Compound & Space group & Case & Method & Remark & Result \\
\hline
Pd$_{4}$BaGe$_{4}$(100) surface & I4/m & 8.6 Å film & PBEsol & - & work function 3.83 eV \\
FeSrO$_{6}$I(11$\bar{2}$0) surface & P312 & 5.2 Å film & HSE06 & not the ground state & calculated band gap 2.11 eV \\
Sn$_{2}$CuCo(10$\bar{1}$0) surface & P$\bar{3}$m1 & 13.8 Å film & r2SCAN & - & density of states within about 0.2 eV of the Fermi level 0.632 states/eV per atom \\
Zr$_{2}$BTe & P6$_{3}$/mmc & - & r2SCAN & - & calculated band gap 0.00 eV \\
Sc$_{3}$Se$_{2}$S$_{2}$(001) surface & C2/m & 12.8 Å film & PET-OMAD-S (machine-learned potential) & - & surface energy 0.49 J/m² \\
Sc2RuCo & P4/mmm & Ni substituting for Co, 1 in 8 & r2SCAN & - & substitution energy -0.63 eV \\
In$_{2}$Ni$_{4}$Sr(100) surface & I4/mcm & 7.8 Å film & PBEsol & - & density of states within about 0.2 eV of the Fermi level 0.912 states/eV per atom \\
Cu$_{4}$Ag$_{5}$ & R3 & substitutional Cd on the Ag site (site 1 of 3), 1 in 20 & r2SCAN & - & substitution energy -0.19 eV \\
Al$_{4}$Ni$_{2}$PtCo & I4/mmm & - & PBEsol & - & density of states within about 0.4 eV of the Fermi level 0.499 states/eV per atom; spin polarisation near the Fermi level -11.37 %; largest spin moment on one atom 0.680 μB \\
stannite SnCdCu$_{2}$Te$_{4}$ & - & substitutional Se on the Te site, 1 in 16 & PBEsol & - & substitution energy -0.26 eV \\
Ti$_{3}$Se$_{4}$ & P6$_{3}$/m & substitutional C on the Se site (6-fold site), 1 in 16 & r2SCAN & - & lattice constant a 9.797 Å; lattice constant c 3.547 Å; mean distance from the doped site to its 6 nearest neighbours 2.274 Å; change in volume per atom -2.842 % \\
Ni$_{2}$Co$_{4}$WMo & Cmmm & - & HSE06 & - & calculated band gap 0.00 eV \\
MnBa$_{2}$N$_{4}$ & Fmmm & - & LDA & doubtful & density of states within about 0.4 eV of the Fermi level 0.893 states/eV per atom; spin polarisation near the Fermi level -41.90 %; largest spin moment on one atom 1.229 μB \\
GaNiZr$_{4}$ & I422 & substitutional Zn on the Ni site, 1 in 4 & MACE-MPA-0 (machine-learned potential) & - & substitution energy 0.33 eV \\
Ga$_{2}$LaGe$_{2}$ & P$\bar{3}$m1 & neutral Ga vacancy, 30-atom cell & r2SCAN+D3(BJ) & - & density of states within about 0.4 eV of the Fermi level 0.277 states/eV per atom \\
CuAg$_{2}$SbTe$_{4}$(100) surface & I$\bar{4}$2m & 15.5 Å film & PBEsol & - & surface energy 0.43 J/m² \\